| compound | symmetry | system | method | volume per atom [Å³/atom] |
|---|---|---|---|---|
| trigonal In6NP2As3 | #156 | biaxial ε∥ = +1%, (0001) plane | r2SCAN+D3(BJ)-ATM | 25.4 |